DFT results

hybrid DFT (HSE06) run on oxygen vacancy near the Si₄O₅N₂/Si(001) interface, 4.7 Å into the amorphous Si4O5N2 from interface 1, total charge 0, reaction: among the atoms of Si-Si + HF, a step that breaks F-H and forms Si-H and Si-F (remark: one path at one site in one model; the products have a lower arrangement; not checked against measurements) finished: energy of the final state relative to the neutral site alone and HF in the gas = -3.67 eV